BiGa2Se4 (P4/nnc)
functional: r2SCAN+rVV10
field gradient Vzz (Bi): -83.1 ×10²¹ V/m²
field gradient's asymmetry (Bi): 0.00
quadrupole coupling size (Bi): 848 MHz
highest NQR line (Bi): 141 MHz
field gradient Vzz (Se): -12.0 ×10²¹ V/m²
field gradient's asymmetry (Se): 0.44

tetragonal Cr3MnNi12 (P4/mmm)
functional: r2SCAN
field gradient Vzz (Mn): 0.24 ×10²¹ V/m²
field gradient's asymmetry (Mn): 0.00
quadrupole coupling size (Mn): 1.92 MHz
highest NQR line (Mn): 0.577 MHz

monoclinic RhZnGa (C2/m)
functional: r2SCAN
field gradient Vzz (Ga): -4.60 ×10²¹ V/m²
field gradient's asymmetry (Ga): 0.70
quadrupole coupling size (Ga): 19.0 MHz
highest NQR line (Ga): 10.3 MHz

tetragonal Ni2IrInB (P4/mmm)
functional: r2SCAN
field gradient Vzz (Ni): -2.61 ×10²¹ V/m²
field gradient's asymmetry (Ni): 0.36
quadrupole coupling size (Ni): 10.2 MHz
highest NQR line (Ni): 5.21 MHz
field gradient Vzz (In): 8.75 ×10²¹ V/m²
field gradient's asymmetry (In): 0.00

hexagonal La3MnAlS7 (P63)
functional: r2SCAN
field gradient Vzz (La): 10.7 ×10²¹ V/m²
field gradient's asymmetry (La): 0.78
quadrupole coupling size (La): 53.2 MHz
highest NQR line (La): 10.7 MHz
field gradient Vzz (Mn): -0.53 ×10²¹ V/m²
field gradient's asymmetry (Mn): 0.00

hexagonal MgMn3Ru3As4 (P-6m2)
functional: r2SCAN
field gradient Vzz (Mg): 0.39 ×10²¹ V/m²
field gradient's asymmetry (Mg): 0.00
quadrupole coupling size (Mg): 1.88 MHz
highest NQR line (Mg): 0.563 MHz
field gradient Vzz (Mn): -3.58 ×10²¹ V/m²
field gradient's asymmetry (Mn): 0.16

orthorhombic Y7Ru2Se2 (Imm2)
functional: r2SCAN
field gradient Vzz (Ru): -9.04 ×10²¹ V/m²
field gradient's asymmetry (Ru): 0.65
quadrupole coupling size (Ru): 101 MHz
highest NQR line (Ru): 28.2 MHz

orthorhombic KLiWO4·H2O (Pbca)
functional: r2SCAN
field gradient Vzz (K): -0.68 ×10²¹ V/m²
field gradient's asymmetry (K): 0.83
quadrupole coupling size (K): 0.992 MHz
highest NQR line (K): 0.550 MHz
field gradient Vzz (Li): -0.056 ×10²¹ V/m²
field gradient's asymmetry (Li): 0.39

tetragonal Sc3Au4Zn (P4/mmm)
functional: r2SCAN
field gradient Vzz (Zn): -1.59 ×10²¹ V/m²
field gradient's asymmetry (Zn): 0.00
quadrupole coupling size (Zn): 4.70 MHz
highest NQR line (Zn): 1.41 MHz

cubic Ba2HfTcO6 (Fm-3m)
functional: r2SCAN
field gradient Vzz (Ba): -0.014 ×10²¹ V/m²
field gradient's asymmetry (Ba): 0.00
quadrupole coupling size (Ba): 0.081 MHz
highest NQR line (Ba): 0.041 MHz
field gradient Vzz (Hf): -0.37 ×10²¹ V/m²
field gradient's asymmetry (Hf): 0.00

monoclinic Ti4InSb (C2/m)
functional: r2SCAN
field gradient Vzz (In): 12.5 ×10²¹ V/m²
field gradient's asymmetry (In): 0.63
quadrupole coupling size (In): 232 MHz
highest NQR line (In): 37.5 MHz
field gradient Vzz (Sb): -7.18 ×10²¹ V/m²
field gradient's asymmetry (Sb): 0.98

hexagonal LiTaSeS (P63mc)
functional: r2SCAN
field gradient Vzz (Li): -0.048 ×10²¹ V/m²
field gradient's asymmetry (Li): 0.00
quadrupole coupling size (Li): 0.046 MHz
highest NQR line (Li): 0.023 MHz
field gradient Vzz (Ta): -6.95 ×10²¹ V/m²
field gradient's asymmetry (Ta): 0.00

trigonal BaPbSn (P3m1)
functional: r2SCAN
field gradient Vzz (Sn): -7.66 ×10²¹ V/m²
field gradient's asymmetry (Sn): 0.00

rhombohedral Ni3Ge2S2 (R-3m)
functional: r2SCAN
field gradient Vzz (Ni): 1.14 ×10²¹ V/m²
field gradient's asymmetry (Ni): 0.26
quadrupole coupling size (Ni): 4.47 MHz
highest NQR line (Ni): 2.26 MHz
field gradient Vzz (S): 0.03 ×10²¹ V/m²

SrCoRuSi2 (I-4m2)
functional: r2SCAN
field gradient Vzz (Si): 3.67 ×10²¹ V/m²
field gradient's asymmetry (Si): 0.58

rhombohedral Sc8CN3S3 (R-3m)
functional: r2SCAN
field gradient Vzz (S): -2.05 ×10²¹ V/m²
field gradient's asymmetry (S): 0.51
quadrupole coupling size (S): 3.45 MHz
highest NQR line (S): 1.80 MHz